{"formula": "chalcopyrite GaInSb2", "xc": "DFT (r2SCAN)", "net magnetization [μ_B/atom]": 0.00}
{"formula": "CaLa2S4", "sg": "I-42d", "xc": "an optimally tuned hybrid (PBE-based, with a spin-orbit correction)", "calculated optimally tuned hybrid-functional separation between the lowest direct gap and the fundamental gap [eV]": 0.00}
{"formula": "zinc-blende InP", "sg": "F-43m", "xc": "DFT-PBEsol", "modulus of rigidity (G) [GPa]": 32, "E [GPa]": 83, "measured": "shear modulus = 33 GPa, Young's modulus = 89 GPa"}
{"formula": "K2Cd6Sn3", "sg": "P-62m", "xc": "r2SCAN+rVV10", "ΔHf [eV atom⁻¹]": -0.15}